DFT results

With r²SCAN-L, we obtain for vanadium substituting for Ga in GaTi2C MAX phase (#194) (dopant: V, 25%) a near-Fermi-level density of states (DOS, window half-width ≈ 0.4 eV) of 0.558 states/eV per atom. Calculations on the Ti2CSb(11-20) surface (#194) (8.0 Å thick film) with HSE06 (remark: doubtful) yield a near-Fermi-level density of states (DOS, window half-width ≈ 0.2 eV) of 0.431 states/eV per atom. With SOGGA, we obtain for a neutral O interstitial in YCuO3 (Pnma) (40-atom cell) a computed energy gap between occupied and unoccupied states of 0.000 eV. Calculations on Fe2La3N3P2 (#139) with PBEsol (remark: without LO-TO splitting) yield a highest phonon wavenumber at q = 0 (without LO–TO splitting) of 763 cm-1. With PBEsol, we obtain for Pd2YGe2 (#139) a formation energy of -0.86 eV per atom. With r2SCAN, we obtain for Ag4Au4Pd (#139) a V/N of 17.0 Å^3/atom. Calculations on the GaIr2W(110) surface (#123) (8.0 Å thick film) with LDA (remark: doubtful: it includes the strain energy of another functional's geometry) yield an E_surf of 3.19 J m-2. Calculations on Re substituting for Si (site 2 of 2) in coesite (silicon(IV) oxide) (substitution level 1/8) with SCAN yield a net magnetic moment of the simulation cell (spin only) of 1 μB and a maximum site-projected spin moment of 0.807 μB.